First-principles data

| Crystal | Space group | System | Functional | Result |
|---|---|---|---|---|
| Hf5C4N | Immm | (010) surface, 6.9 Å film | r2SCAN | surface energy 1.87 J/m² |
| InGeS3 | P-31m, No. 162 | sheet, 2 ML | PBEsol+D3(BJ) | electron affinity 4.69 eV |